CaGa2O4 (P21/c), (10-2) surface by r²SCAN → surface energy 1.24 J/m2
chalcopyrite CuAlTe₂, (112) face by r2SCAN+rVV10 (remark: may be polar) → surface energy 0.62 J/m2
Fe3Ni4 (I4/mmm), (103) surface by r²SCAN → surface energy 2.49 J/m2
Hf₂Zn (I4/mmm, #139), (101) face by r²SCAN → surface energy 2.09 J/m2
BaSn(AsO₄)₂ (C2/m, #12), (112̄) face by r²SCAN → surface energy 0.66 J/m2
Pd₇In₅ (C2/m, #12), (111̄) face by r²SCAN → surface energy 1.02 J/m2
SrLa₃MgAlO₈ (Amm2, #38), (001) face by r²SCAN → surface energy 1.08 J/m2
RbMo₃S₃ (P6₃/m, #176), (112̄0) face by PBEsol → surface energy 0.24 J/m2
Ir₂AlGe₂ (P3̄m1, #164), (112̄0) face by r²SCAN → surface energy 1.18 J/m2
Hf₃CP (Cmcm, #63), (011) face by r²SCAN → surface energy 2.14 J/m2
Ca₈Mg₈(AsO₄)₇(PO₄)F₈ (C2, #5), (110) face by r²SCAN → surface energy 1.05 J/m2
Ti₃MoIr₂ (Cmmm, #65), (100) face by r²SCAN → surface energy 2.63 J/m2
SrMg₂₄Zn₄Ni₃O₃₂ (I4/mmm, #139), (101) face by r2SCAN+U → surface energy 1.41 J/m2
Nb4V2Si5 (Ibam), (251) surface by r²SCAN → surface energy 2.38 J/m2
L21 TbPd₂Sn, (331) face by r²SCAN → surface energy 1.19 J/m2
Nb₃O (R3̄c, #167), (101̄4) face by r²SCAN → surface energy 2.09 J/m2